First-principles data

LDA predicts that RhRuZr₂ (space group Fm3̄m, No. 225) (remark: doubtful: it includes the strain energy of another functional's geometry) has a formation energy from the elements of -0.67 eV/atom. r2SCAN+rVV10 gives In₄CuNi (space group I422, No. 97) (remark: doubtful: it includes the strain energy of another functional's geometry) a formation energy from the elements of -0.09 eV/atom. LAK predicts that Ga₂Al₂PBi₃ (space group P3m1, No. 156) (remark: doubtful: it includes the strain energy of another functional's geometry) has a formation energy from the elements of -0.05 eV/atom. r²SCAN predicts that CdInF₃ (space group Pm3̄m, No. 221) has a formation energy from the elements of -2.14 eV/atom. GGA-PBEsol gives Ru₄As₆BiP (space group Cm, No. 8) a formation energy from the elements of -0.34 eV/atom. HSE gives MnCu₂SiSe₄ (space group I4̄2m, No. 121) a formation energy from the elements of -0.60 eV/atom. PET-MAD-S 1.6 (machine-learned potential) predicts that BiSrS₂Cl (space group C2/m, No. 12) has a formation energy from the elements of -1.55 eV/atom. MACE-MPA-0 (machine-learned potential) gives Pt₂Cu₂Ti (space group I4/mmm, No. 139) a formation energy from the elements of -0.25 eV/atom. r2SCAN+SOC predicts that HgPb₆Se₃Te₄ (space group R3m, No. 160) (remark: doubtful: it includes the strain energy of another functional's geometry) has a formation energy from the elements of -0.29 eV/atom. PET-MAD-S 1.6 (machine-learned potential) gives Zn₂SrBaSiGe (space group P3m1, No. 156) a formation energy from the elements of -0.57 eV/atom. HSE gives Zn₂La₃Ba (space group P4mm, No. 99) a formation energy from the elements of -0.19 eV/atom. r²SCAN gives AlSiO₃ (space group P3̄1m, No. 162) a formation energy from the elements of -2.94 eV/atom. r2SCAN+rVV10 gives Ba₂CaBr₆ (space group R3̄m, No. 166) a formation energy from the elements of -2.54 eV/atom. GGA-PBEsol gives Na2CaPbCl6 (space group R3) a formation energy from the elements of -1.83 eV/atom. GGA-PBEsol predicts that Ca₂LiAsO (space group P4/mmm, No. 123) has a formation energy from the elements of -1.83 eV/atom. rVV10 predicts that VW3Se7Te (space group P3m1) has a formation energy from the elements of -0.43 eV/atom. LDA gives AlYLa₂N (space group P4/mmm, No. 123) a formation energy from the elements of -0.92 eV/atom. MACE-MPA-0 (machine-learned potential) predicts that Ca2TiSnO6 (space group Fm-3m) has a formation energy from the elements of -2.73 eV/atom. HSE gives Co₂YSiAs (space group I4mm, No. 107) a formation energy from the elements of -0.76 eV/atom. GAM gives GaO (space group F4̄3m, No. 216) a formation energy from the elements of -0.96 eV/atom. r2SCAN+D3(BJ)-ATM gives Ca2Mg2AsS2Cl (space group Imm2) (remark: doubtful: it includes the strain energy of another functional's geometry) a formation energy from the elements of -1.82 eV/atom. OFR2 predicts that In₄NiIr (space group P4/mmm, No. 123) has a formation energy from the elements of -0.22 eV/atom. WC predicts that PdSO₄ (space group C2/c, No. 15) (remark: doubtful: it includes the strain energy of another functional's geometry) has a formation energy from the elements of -0.87 eV/atom. r²SCAN gives Fe₂SrS₄ (space group I4/m, No. 87) a formation energy from the elements of -1.10 eV/atom.